Simulation summary

| Compound | Symmetry | Case | Theory | Remark | Result | observed |
|---|---|---|---|---|---|---|
| orthorhombic AgAlO₂ | - | - | DD-r2SCANH | - | calculated widest gap near the Fermi level 3.526 eV; calculated gap between filled and empty levels 3.526 eV | band gap 2.95 eV (orthorhombic β) |
| Eu₂Sn₂O₇ | Fd3̄m | Va(O)× (next to 4 Eu), supercell of 44 atoms | HSE06 | - | net spin moment of the cell 50 μB; largest spin moment on one atom 6.207 μB | - |
| CdZn₂S₂Te | P3m1 | Va(Zn)× (next to 3 S and 1 Te), vs. pure elements, 24 atoms/cell | LDA | doubtful: it includes the strain energy of another functional's geometry | formation energy 2.76 eV | - |
| CoNi₃Cu₂ | Pmn2₁ | (100) surface plane, 4.9 Å slab | r²SCAN | - | calculated band gap 0.00 eV | - |
| SnPbTi2O6 | I4mm | - | WC | - | calculated band gap 1.27 eV | - |
| Hf₃NbAl₈ | R3m | Va(Al)× (site 2 of 4), supercell of 48 atoms | r2SCAN+SOC | - | density of states within about 0.4 eV of the Fermi level 0.329 states/eV per atom | - |
| Ba₃Mg₆Pt₃Ag₂Au | Fmm2 | - | HSEsol | - | calculated band gap 0.00 eV | - |
| SrLa₂Cu₄Ag₂ | Amm2 | - | r²SCAN | - | volume 22.6 Å³ per atom | - |
| WGeSi | Fmm2 | Ni substituting for Si (site 2 of 3), 1 in 12 | r²SCAN | - | density of states within about 0.4 eV of the Fermi level 0.297 states/eV per atom | - |
| Ca2CrN3 | P-1 | Sc substituting for Ca (site 1 of 2), 1 in 12 | r²SCAN | - | calculated widest gap near the Fermi level 0.755 eV; calculated gap between filled and empty levels 0.000 eV | - |
| Pt₅InBi | P4/mmm | Va(Pt)× (12-fold site), supercell of 28 atoms | r²SCAN | - | density of states within about 0.4 eV of the Fermi level 0.391 states/eV per atom | - |
| TiBi | P4/nmm | 2D sheet, 1-layer slab | r2SCAN+D3(BJ) | - | mean distance to the nearest neighbour 2.892 Å; height between the outermost atoms 4.612 Å; lattice constant a 3.494 Å | - |
| LiLa₂MoO₆ | P2₁/c | S(O) (site 2 of 3), 1 out of 24 | HSE06 | - | calculated widest gap near the Fermi level 1.804 eV; calculated gap between filled and empty levels 1.804 eV; net spin moment of the cell 4 μB; largest spin moment on one atom 0.565 μB | - |
| YRh₄Ge₂ | P4₂/mnm | (001) surface plane, 7.7 Å slab | HISS | doubtful: it includes the strain energy of another functional's geometry | surface energy 2.13 J/m² | - |
| ZrPtSe₂Te₂ | Cm | 2D sheet, 1-layer slab | LDA | doubtful | ionization energy 5.12 eV | - |
| Cu4Si | I4/m | (110) surface, 4.0 Å film | rev-vdW-DF2 | - | work function 4.57 eV | - |